formula; symmetry; system; method; remark; ΔE_sub [eV]
Rh₅GaS₈; F222, No. 22; Se-on-S substitution (SeS) (next to 1 Ga and 3 Rh), site fraction 1/16; DFT (PBEsol); -; 0.38
IrNiSe₄; C2/m, No. 12; S-on-Se substitution (SSe) (next to 2 Ir and 1 Ni), site fraction 1/24; HSE06+D3(BJ); -; -0.15
Ca4Al6O13; I-43m; Y substituting for Ca, 1 in 8; r2SCAN+D3(BJ)-ATM; -; 0.90
Sc₈Ge₃BiTe₄; R3̄m, No. 166; Al-on-Ge substitution (AlGe), site fraction 1/6; DFT (PBEsol); -; 2.00
Zn₂MnPN₄; Fmm2, No. 42; In-on-Zn substitution (InZn), site fraction 1/8; SevenNet-0 (machine-learned potential); -; 0.56
Ba₂LaRuO₆; R3̄, No. 148; Y-on-Ba substitution (YBa), site fraction 1/6; HSE06 hybrid DFT; "not the ground state; doubtful: it includes the strain energy of another functional's geometry"; -1.06
HfTaS2Se2; P3m1; Te substituting for S (next to 3 Hf), 1 in 8; r2SCAN+D3(BJ); -; 1.70
KHgC2N2I; Cmcm; Rb substituting for K, 1 in 6; r2SCAN meta-GGA; -; -0.10
La₄N₂Se₃; C2/c, No. 15; Sb-on-Se substitution (SbSe) (14-fold site), site fraction 1/12; HSE06 hybrid DFT; -; 3.51
BaI2O6; C2/c; K substituting for Ba, 1 in 4; r2SCAN meta-GGA; -; 5.73
NiAs-type SnCu; P6₃/mmc, No. 194; Sb-on-Sn substitution (SbSn), site fraction 1/16; r2SCAN+SOC; -; 0.08
potassium niobium oxide; Amm2, No. 38; Bi-on-Nb substitution (BiNb), site fraction 1/6; DFT (PBEsol); doubtful: the cell isn't fully relaxed; 7.22